r2SCAN+rVV10 gives C6N2Se2S2Cl2 [P2_1/c, No. 14] a second-order elastic constant C44 of 7.6 GPa, a second-order elastic constant C55 of 5.7 GPa, a second-order elastic constant C66 of 20.4 GPa, a second-order elastic constant C15 of 1.8 GPa, a second-order elastic constant C25 of 1.4 GPa and a second-order elastic constant C35 of -2.9 GPa.

r2SCAN gives Sc3AsSe2 [Immm, No. 71] a second-order elastic constant C44 of 40.1 GPa, a second-order elastic constant C55 of 80.4 GPa and a second-order elastic constant C66 of 39.4 GPa.

r2SCAN gives the Sc-Hf-Mn compound ScHfMn4 [F-43m, No. 216] a second-order elastic constant C11 of 178 GPa, a second-order elastic constant C12 of 35.1 GPa and a second-order elastic constant C44 of 91.5 GPa.

r2SCAN+rVV10 gives silver tantalum sulfide (AgTa4S8) [Pm, No. 6] a second-order elastic constant C46 of -3.1 GPa.

r2SCAN predicts that the Ta-Ni-Ru-Sn compound Ta2NiRuSn2 [I-42d, No. 122] has a second-order elastic constant C11 of 282 GPa, a second-order elastic constant C12 of 119 GPa, a second-order elastic constant C13 of 118 GPa, a second-order elastic constant C33 of 281 GPa, a second-order elastic constant C44 of 79.6 GPa and a second-order elastic constant C66 of 79.6 GPa.

r2SCAN gives EuCd2 [Imma] a second-order elastic constant C11 of 87.7 GPa, a second-order elastic constant C12 of 18.0 GPa, a second-order elastic constant C13 of 31.2 GPa, a second-order elastic constant C22 of 52.7 GPa, a second-order elastic constant C23 of 33.2 GPa and a second-order elastic constant C33 of 63.3 GPa.

r2SCAN predicts that CsRbTeF6 [P3] has a second-order elastic constant C11 of 37.9 GPa, a second-order elastic constant C12 of 23.4 GPa, a second-order elastic constant C13 of 18.2 GPa, a second-order elastic constant C33 of 35.4 GPa, a second-order elastic constant C44 of 13.8 GPa and a second-order elastic constant C14 of -0.1 GPa.

r2SCAN predicts that AgSiBO4 [I-4, No. 82] has a second-order elastic constant C11 of 233 GPa, a second-order elastic constant C12 of 68.8 GPa, a second-order elastic constant C13 of 105 GPa, a second-order elastic constant C33 of 198 GPa, a second-order elastic constant C44 of 49.8 GPa and a second-order elastic constant C66 of 63.1 GPa.